Formula  Space group  Theory  Result
mullite-type Bi2Fe4O9  -  r2SCAN+U  number of electrons in occupied 6s states per Bi atom 1.7; occupied Bi 6s band centre relative to the VBM -8.30 eV; number of electrons in occupied 6p states per Bi atom 1.4; occupied Bi 6p band centre relative to the VBM -3.42 eV; number of electrons in occupied 3d states per Fe atom 5.7; occupied Fe 3d band centre relative to the VBM -5.33 eV
Sr3MgTa2O9  P-3m1  r²SCAN  number of electrons in occupied 5d states per Ta atom 2.4; occupied Ta 5d band centre relative to the VBM -3.65 eV; number of electrons in occupied 2p states per O atom 5.1; occupied O 2p band centre relative to the VBM -2.11 eV
Zr7Co2Se2  Imm2, No. 44  r²SCAN  number of electrons in occupied 4d states per Zr atom 3.1; centroid of the occupied Zr 4d PDOS (EF = 0) -1.93 eV; number of electrons in occupied 3d states per Co atom 7.8; centroid of the occupied Co 3d PDOS (EF = 0) -2.15 eV; number of electrons in occupied 4p states per Se atom 4.5; centroid of the occupied Se 4p PDOS (EF = 0) -5.24 eV
DyAlGe  Cmcm  r²SCAN  number of electrons in occupied 5d states per Dy atom 2.3; centroid of the occupied Dy 5d PDOS (EF = 0) -2.44 eV; number of electrons in occupied 3p states per Al atom 2.0; centroid of the occupied Al 3p PDOS (EF = 0) -3.93 eV; number of electrons in occupied 4s states per Ge atom 1.3; centroid of the occupied Ge 4s PDOS (EF = 0) -8.78 eV
CaPdAuGa2  I-4m2, No. 119  r²SCAN  number of electrons in occupied 4d states per Pd atom 9.4; centroid of the occupied Pd 4d PDOS (EF = 0) -3.17 eV; number of electrons in occupied 5d states per Au atom 9.6; centroid of the occupied Au 5d PDOS (EF = 0) -5.23 eV; number of electrons in occupied 4s states per Ga atom 1.3; centroid of the occupied Ga 4s PDOS (EF = 0) -6.74 eV
Rb3Co(CN)6  P2_1/c, No. 14  r²SCAN  number of electrons in occupied 4p states per Rb atom 6.0; occupied Rb 4p band centre relative to the VBM -8.37 eV; number of electrons in occupied 3d states per Co atom 7.6; occupied Co 3d band centre relative to the VBM -1.49 eV; number of electrons in occupied 2p states per C atom 2.5; occupied C 2p band centre relative to the VBM -2.70 eV
Sr3Pd2Cu2Ge4  Immm, No. 71  r²SCAN  number of electrons in occupied 4p states per Ge atom 3.4; centroid of the occupied Ge 4p PDOS (EF = 0) -2.55 eV
Mn2BrCl4  Fdd2, No. 43  r2SCAN+U+rVV10  number of electrons in occupied 3d states per Mn atom 5.1; centroid of the occupied Mn 3d PDOS (EF = 0) -3.62 eV; number of electrons in occupied 4p states per Br atom 5.4; centroid of the occupied Br 4p PDOS (EF = 0) -2.04 eV; number of electrons in occupied 3p states per Cl atom 5.5; centroid of the occupied Cl 3p PDOS (EF = 0) -2.60 eV
alpha-LuAlB4  -  r²SCAN  number of electrons in occupied 5d states per Lu atom 2.2; centroid of the occupied Lu 5d PDOS (EF = 0) -4.74 eV; number of electrons in occupied 4f states per Lu atom 14; centroid of the occupied Lu 4f PDOS (EF = 0) -4.97 eV; number of electrons in occupied 3p states per Al atom 1.5; centroid of the occupied Al 3p PDOS (EF = 0) -7.22 eV
HgCd2O3  Imm2, No. 44  r²SCAN  number of electrons in occupied 5d states per Hg atom 9.9; centroid of the occupied Hg 5d PDOS (EF = 0) -5.16 eV; number of electrons in occupied 4d states per Cd atom 9.9; centroid of the occupied Cd 4d PDOS (EF = 0) -6.71 eV; number of electrons in occupied 2p states per O atom 5.3; centroid of the occupied O 2p PDOS (EF = 0) -2.27 eV
LiPdH2F8  P-1  r2SCAN+rVV10  number of electrons in occupied 4d states per Pd atom 7.3; occupied Pd 4d band centre relative to the VBM -4.32 eV; number of electrons in occupied 1s states per H atom 0.3; occupied H 1s band centre relative to the VBM -5.82 eV; number of electrons in occupied 2p states per F atom 5.5; occupied F 2p band centre relative to the VBM -2.41 eV
La7Ni2Ag  P4/mbm  r²SCAN  number of electrons in occupied 4d states per Ag atom 9.7; centroid of the occupied Ag 4d PDOS (EF = 0) -4.95 eV